First-principles data

MgIrNiGa (F-43m), Pd substituting for Ni, 1 in 8 by OFR2 (remark: doubtful: it includes the strain energy of another functional's geometry) => ΔE_sub -0.63 eV
galena (lead sulfide), Y substituting for Pb (YPb), on 1 of 16 sublattice sites by DFT-PBEsol (remark: doubtful) => ΔE_sub -3.27 eV
In4Al3As2Sb5 (Cm), Mg substituting for In (site 3 of 4), 1 in 12 by rMS-RPBEl (remark: doubtful: it includes the strain energy of another functional's geometry) => ΔE_sub 0.11 eV
ordered RuGe0.25Si0.75 (#123), Ga substituting for Ge (GaGe), on 1 of 4 sublattice sites by BEEF-vdW (remark: doubtful: it includes the strain energy of another functional's geometry) => ΔE_sub -0.46 eV
thortveitite-type yttrium disilicate, Sr substituting for Y (SrY), on 1 of 6 sublattice sites by DFT (LDA) (remark: doubtful: it includes the strain energy of another functional's geometry) => ΔE_sub 4.36 eV
Y2Sc6O (Fm-3m), Hf substituting for Y, 1 in 8 by DFT (LDA) (remark: doubtful: it includes the strain energy of another functional's geometry) => ΔE_sub -0.09 eV
Mg2Pd3Si (#166), Al substituting for Si (AlSi), on 1 of 4 sublattice sites by PET-OMat-S (machine-learned potential) => ΔE_sub -0.04 eV
Ti5In3 (#193), Pb substituting for In (PbIn), on 1 of 12 sublattice sites by DFT (LDA) (remark: doubtful: it includes the strain energy of another functional's geometry) => ΔE_sub -0.26 eV
CuHg2GaS4 (#82), Al substituting for Hg (AlHg) (site 1 of 2), on 1 of 8 sublattice sites by DFT-HSE06 (remark: doubtful: it includes the strain energy of another functional's geometry) => ΔE_sub -0.91 eV
In6NP2As3 (#1), Se substituting for As (SeAs) (site 1 of 3), on 1 of 12 sublattice sites by rev-vdW-DF2 (remark: doubtful: it includes the strain energy of another functional's geometry) => ΔE_sub -0.90 eV
K2PdNiH6 (P-3m1), Cu substituting for Ni, 1 in 6 by SevenNet-l3i5 (machine-learned potential) => ΔE_sub 0.36 eV
MgZrAu6 (#12), Ta substituting for Zr (TaZr), on 1 of 4 sublattice sites by DFT-PBEsol => ΔE_sub 1.86 eV
BaSr2AlO4F (#140), In substituting for Sr (InSr), on 1 of 8 sublattice sites by DFT-r2SCAN => ΔE_sub 5.17 eV
Mg2SnZnO4 (#25), Al substituting for Zn (AlZn), on 1 of 4 sublattice sites by PET-OMat-S+D3(BJ) (machine-learned potential) => ΔE_sub -2.64 eV
ZrCuGaGe (P4/nmm), Zn substituting for Cu, 1 in 8 by r²SCAN+SOC (remark: doubtful: it includes the strain energy of another functional's geometry) => ΔE_sub -0.02 eV
monoclinic arsenic telluride, W substituting for As (WAs) (6-fold site), on 1 of 12 sublattice sites by rVV10 => ΔE_sub 1.38 eV
ordered Hg0.5Zn0.5Se (#122), Ag substituting for Zn (AgZn), on 1 of 8 sublattice sites by r²SCAN+D3(BJ) => ΔE_sub 2.05 eV
V2Pt9Au (#123), Ni substituting for Pt (Ni_Pt) (site 4 of 4), on 1 of 18 sublattice sites by PET-OMat-S (machine-learned potential) => ΔE_sub 0.10 eV
In3Ga3As5Sb (Pmm2), Bi substituting for Sb, 1 in 4 by r²SCAN+SOC (remark: doubtful: it includes the strain energy of another functional's geometry) => ΔE_sub 0.57 eV
IrRh4 (#166), Ag substituting for Rh (AgRh) (next to 3 Ir and 9 Rh), on 1 of 28 sublattice sites by DFT-PBEsol => ΔE_sub 1.22 eV
beta-Ga2O3 (C2/m), Ca substituting for Ga (4-fold site), 1 in 12 by PET-OMat-S+D3(BJ) (machine-learned potential) => ΔE_sub 0.36 eV
CaZrV2O8 (#119), W substituting for vanadium (W_V) (site 1 of 2), on 1 of 6 sublattice sites by DFT-r2SCAN (remark: doubtful) => ΔE_sub 2.36 eV
cubic pyrochlore calcium pyroniobate, Ba substituting for Nb (BaNb), on 1 of 8 sublattice sites by MS0 (remark: doubtful: it includes the strain energy of another functional's geometry) => ΔE_sub 6.97 eV
In6Ga (#12), Si substituting for In (SiIn) (next to 2 Ga and 10 In), on 1 of 24 sublattice sites by DFT-PBEsol (remark: doubtful) => ΔE_sub 0.86 eV
dinickel boride (Ni2B) (#140), Te substituting for B (TeB), on 1 of 8 sublattice sites by MACE-MPA-0 (machine-learned potential) => ΔE_sub 3.34 eV
NiAs-type titanium monoselenide, Te substituting for Se (TeSe), on 1 of 18 sublattice sites by PET-OMAD-S (machine-learned potential) => ΔE_sub 1.28 eV
ordered SnMoS3.5Te0.5 (#8), N substituting for S (NS) (site 4 of 5), on 1 of 28 sublattice sites by optB88-vdW (remark: doubtful: it includes the strain energy of another functional's geometry) => ΔE_sub 1.25 eV
Y3PbC (#221), Sb substituting for Pb (SbPb), on 1 of 8 sublattice sites by r²SCAN+SOC => ΔE_sub -0.31 eV
Ca2MgPd3As4 (#115), Au substituting for Pd (AuPd) (4-fold site), on 1 of 12 sublattice sites by PET-OMat-S (machine-learned potential) => ΔE_sub 0.48 eV
Hf3Si2 (P4/mbm), Al substituting for Si, 1 in 12 by SevenNet-0 (machine-learned potential) => ΔE_sub 1.23 eV
Ca3Al2Si2 (C2/m), Zn substituting for Al, 1 in 10 by r²SCAN+D3(BJ)-ATM (remark: doubtful: it includes the strain energy of another functional's geometry) => ΔE_sub -0.07 eV
VWCr2 (#123), Zr substituting for W (Zr_W), on 1 of 8 sublattice sites by DFT-r2SCAN => ΔE_sub 1.35 eV